Simulation summary

Task: estimate the HSE06 hybrid DFT result for TiNbSbO6 (P1).
Answer: calculated minimum direct band gap 3.56 eV and bandgap calculated with spin–orbit coupling (SOC) 3.31 eV

Q: What does r2SCAN+rVV10 give for Cu2ZnSiSeS3 (Cm)?
A: The mass density is 4.46 g/cc, the energy above the convex hull of competing phases is 9 meV per atom and the cohesive energy is 3.96 eV/atom.

Task: estimate the HSE06, as a correction to r2SCAN result for the (201) facet of lithium niobium oxide (Li6Nb2O7) (C2/c) (remark: about 0.7 eV more on a face of like energy).
Answer: ionization energy of the lowest-energy surface (HSE06) 3.05 eV and E_vac − E_C (HSE06) 1.83 eV

Task: estimate the r2SCAN meta-GGA result for the (001) surface of LaSnH (Cmcm).
Answer: surface energy σ 0.76 J/m2

Task: estimate the r2SCAN meta-GGA result for NiGeSb (P21/c) (remark: on (100)).
Answer: zero-charge potential computed with the r²SCAN functional 0.06 V and r²SCAN electrical double-layer capacitance 14.8 μF/cm²

Task: estimate the r2SCAN+rVV10 result for La3Sb2S (Fddd).
Answer: K_0 64 GPa

Task: estimate the evGW0 result for barium pentatitanate (P21/c).
Answer: calculated E_gap 4.84 eV

Q: What does BEEF-vdW give for intermetallic Ti6Ni7Ga16 (Fm-3m)?
A: The mass density is 7.06 g/cc, the energy above the convex hull of competing phases is 40 meV per atom and the density of states at the Fermi level is 0.33 per eV per atom.

Task: estimate the an estimate of Ce³⁺'s light (r2SCAN+U ΔSCF and a learned potential's force constants, scaled to measurement) result for Gd4O4(BO3)Cl (P21/c).
Answer: est. Ce(III) 5d-to-4f transition energy in emission 2.78 eV

Task: estimate the r2SCAN meta-GGA result for intermetallic Hf6OsBi2 (P-62m).
Answer: rigidity modulus 55 GPa and E 144 GPa

Task: estimate the r2SCAN meta-GGA result for the (100) surface of ZrNi4Sn (F-43m).
Answer: electron work function 3.81 eV

Task: estimate the r2SCAN meta-GGA result for cerium nickel copper germanide (CeNiCuGe2) (P4/nmm) (remark: the magnetic order is undecided).
Answer: net magnetization 0.00 μB/atom